Computed values

[r2SCAN+rVV10 in VASP] iPrOH adsorbed on Si(100)-(2×1), with one F on each dimer atom, intact molecule, surface coverage 0.85 nm^-2 (remark: not checked against measurements): adsorption energy (negative if bound) = -0.68 eV
[HSE06] rutile tin dioxide [No. 136], Y_Sn defect, total magnetization (μB): 2 for q = +1, 1 for q = 0 (remark: such energies were too low in their lab check): vertical optical emission energy, conduction band to defect, charge +1 before capture = 1.27 eV, E_abs for hole photoemission to the valence band from q = +1 (vertical) = 1.59 eV
[rev-vdW-DF2] HfSi(210) surface reaction CHCHC* → CCHC* + H* (Si-terminated slab, cell edges b < c < a): length of the breaking C-H bond in the transition state = 1.62 Å, imaginary frequency of the transition state (magnitude, rigid slab) = 1032 cm-1, net Bader charge of the adsorbate at the transition state = -2.73 e, ΔZPE‡ (forward) = -0.16 eV
[LAK on r2SCAN geometries] a-InGaZnO4 at a low density of 5.53 g/cm³, In atom (neighbours O at 2.04, 2.13, 2.13, 2.17 and 2.17 Å; nearest metal Zn at 3.01 Å; 4.26 Å from the defect) at an O vacancy with one H 2.6 Å away (charge 0; as H on metal; the missing O was bonded to 1 Ga and 3 Zn; the metals nearest to the vacant site are Ga at 2.0 Å, Zn at 2.3 Å, Zn at 2.6 Å, Zn at 2.8 Å and Zn at 3.3 Å) (remark: not checked against measurements; a learned potential made the glass; the structure isn't a minimum in HSE06; it may ionize in a larger cell; the isotropic part lacks core polarization; this form is never the stable one in HSE06): ¹¹⁵In hyperfine tensor average (Axx + Ayy + Azz)/3 = 233 MHz, principal ¹¹⁵In hyperfine coupling constant of least magnitude = 230 MHz, intermediate-magnitude principal value of the ¹¹⁵In hyperfine tensor = 230 MHz, ¹¹⁵In hyperfine interaction along the principal axis of strongest coupling = 238 MHz
[optB88-vdW on rev-vdW-DF2 geometries] bare tetragonal SrTiO3(001), SrO-ended, ordered monolayer of the amine C12H27N (R-NH2 → RNH2*, R = dodecyl), 3.3 molecules/nm², 1 per cell (remark: not checked against measurements): grafting energy per molecule from the vapour onto the ungrafted surface (favourable when negative) = -2.10 eV
[DD-PBE0 on HSE06 geometries] monoclinic hafnia, Ta_Hf–S_O pair, charge 0, spin 1/2, on the O site with 3 Hf at a mean 2.08 Å, about C1 symmetry, nucleus: O with 1 Ta at 2.11 Å and 3 Hf at 2.14 to 2.25 Å, 2.11 Å from the atom with the most spin (remark: the sign means little, as η is near 1): ¹⁷O NQCC = -0.85 MHz
[DD-PBE0 on HSE06 geometries] baddeleyite (zirconium dioxide), Be_Zr defect, charge -1, spin 1/2, about C1 symmetry, nucleus: O with 3 Zr at 2.06 to 2.12 Å, 2.86 Å from the atom with the most spin (remark: this charge is never the stable one): ¹⁷O A_iso = -3.82 MHz, ¹⁷O anisotropic hfi parameter (A∥ − a)/2 = -2.37 MHz, ¹⁷O NQCC = -0.83 MHz, atomic spin population (Voronoi partitioning) = 0.011 electrons
[r2SCAN] Rh2Si [No. 62], cleavage fracture on (001) planes, isostructural with Co2Si, b axis shortest and c longest, split between layers 0.80 Å apart to give two rhodium-terminated surfaces (remark: r2SCAN probably overstates the clean faces' magnetism): unrelaxed separation energy at an opening displacement of 1.05 Å = 2.530 J/m2, unrelaxed separation energy at an opening displacement of 1.4 Å = 3.244 J/m2, unrelaxed separation energy at an opening displacement of 1.9 Å = 3.936 J/m2, unrelaxed separation energy at an opening displacement of 2.6 Å = 4.427 J/m2, unrelaxed separation energy at an opening displacement of 3.6 Å = 4.677 J/m2, ideal work of separation (rigid, fully separated) = 4.761 J/m2
[G0W0@ωB97X-D3(BJ)//ωB97X-D3(BJ)] gaseous SnCl4(NMe3), name: tetrachloro(trimethylamine)tin: ionization energy of occupied level 1, counted from the highest, degenerate levels grouped = 10.9 eV
[harmonic transition-state theory on r2SCAN+rVV10//rev-vdW-DF2] formation of Si* and Me-amd* from SiN(C(CH3)(NCH3))(CH3)* on the (0001) facet of Co, Me-amd: N,N'-dimethylacetamidinate (remark: the same calculation in rev-vdW-DF2 missed its lab check on barriers): log10(kf/s⁻¹) at 200 °C = 6.7, log10(kf/s⁻¹) at 300 °C = 7.7, log10(kf/s⁻¹) at 400 °C = 8.4, log10 of the reverse reaction rate per site in s⁻¹ at unit coverages and 300 °C = 10.0
[r2SCAN-D4//ωB97X-D3(BJ)] gas-phase dissociative ionization e⁻ + SbMe2(NEtMe) → SbMe(NEtMe)⁺ + CH3 + 2 e⁻ (remark: not checked against measurements): thermochemical onset at 0 K = 8.47 eV
[r2SCAN+rVV10] B-doped silica glass with B/Si = 4/15 (simulated as Si30B8O72), one H2O molecule, static, min.-energy site, 1 cell, d(center–nearest atom) = 2.08 Å in pristine glass, min. contact d(O···B) = 1.71 Å (remark: the glass is a bond-switching model): 7th highest harmonic frequency from the guest-only partial Hessian = 370 cm-1, 8th highest harmonic frequency from the guest-only partial Hessian = 260 cm-1, 9th highest harmonic frequency from the guest-only partial Hessian = 220 cm-1